Calculated properties

Within r²SCAN+rVV10, Bi2Sb2SeTe5 [#44] (remark: doubtful: it includes the strain energy of another functional's geometry) is found to have an energy relative to the composition-weighted average of Sb4SeTe5 and Bi4SeTe5 in their Imm2 forms of -1.760 meV/atom.

Co substituting for Cu in MgPd2Cu [C2/m] (1 in 8) was studied in DFT (r2SCAN) (remark: doubtful: it relaxed to a cell whose proportions differ from the given one's by over 8%), where its substitution energy equals 0.5 eV.